We ran r²SCAN+rVV10 on glassy Zn–Ga–In–O (24.2 at.% Zn, 10.3 at.% Ga, 10.3 at.% In and 55.2 at.% O) (remark: a learned potential made the glass) and found that its harmonic specific heat at 500 K is 0.519 kJ/(kg K) and its harmonic specific heat at 600 K is 0.533 kJ/(kg K).

We ran r2SCAN on amorphous Zr41Ca27Hf23Cu9 (remark: a learned potential made the glass; the alloy has partly unmixed; this method failed its lab check) and found that its total thermal conductivity at 300 K is 3.98 W/(m·K), its 300 K electronic heat conductivity λe is 3.60 W/(m·K) and its phononic thermal conductivity kph at 300 K is 0.38 W/(m·K).

We ran r²SCAN+rVV10 on glassy Al–Sr–Hf–Si–O (26 at.% Al, 8.9 at.% Sr, 2.8 at.% Hf, 2.8 at.% Si and 59.3 at.% O) (remark: a learned potential made the glass) and found that its harmonic specific heat at 500 K is 0.701 kJ/(kg K) and its harmonic specific heat at 600 K is 0.734 kJ/(kg K).

When amorphous C54Si28N18 at 2.683 g/cm³ is calculated with r²SCAN+rVV10 (remark: a learned potential made the glass; the alloy has partly unmixed; this method failed its lab check; its conductivities tend to be low), the thermal conductivity (Allen-Feldman, 100 K) is 0.470 W/(m·K), the thermal conductivity (Allen-Feldman, 150 K) is 0.774 W/(m·K), the thermal conductivity (Allen-Feldman, 200 K) is 1.01 W/(m·K), the thermal conductivity (Allen-Feldman, 250 K) is 1.19 W/(m·K), the thermal conductivity (Allen-Feldman, 400 K) is 1.49 W/(m·K) and the thermal conductivity (Allen-Feldman, 500 K) is 1.59 W/(m·K).

When glassy Si–Sr–Ba–O (22.5 at.% Si, 13.6 at.% Sr, 2.7 at.% Ba and 61.2 at.% O) is calculated with r²SCAN+rVV10 (remark: a learned potential made the glass; this method failed its lab check; its conductivities tend to be low), the thermal conductivity (Allen-Feldman, 600 K) is 0.648 W/(m·K).

When glassy Si–Mg–O (20.9 at.% Si, 18.6 at.% Mg and 60.5 at.% O) is calculated with r²SCAN+rVV10 (remark: a learned potential made the glass; this method failed its lab check; its conductivities tend to be low), the diffuson thermal conductivity (Allen-Feldman) at 300 K is 1.07 W/(m·K) and the coefficient of thermal diffusivity at 300 K is 0.494 mm²/s.

We ran HSE06 on La_{Al} in glassy Al₃NO₃ (⟨…⟩ over sites) (remark: this method missed its lab check in oxides; a learned potential made the glass; only 2 of 6 sites gave a value) and found that its vertical transition level (0 → +1) relative to the valence band maximum is -0.24 eV, its vertical defect level below Ec, charge state 0 to +1 is 4.87 eV, its vertical transition level (-1 → 0) relative to the valence band maximum is 3.72 eV and its vertical defect level below Ec, charge state -1 to 0 is 1.00 eV.

When glassy Si–Ca–O (28.8 at.% Si, 6.8 at.% Ca and 64.4 at.% O) is calculated with r²SCAN+rVV10 (remark: a learned potential made the glass; the cells have voids), the electronic contribution to the dielectric constant is 2.36 and the static dielectric constant ε0 is 5.45.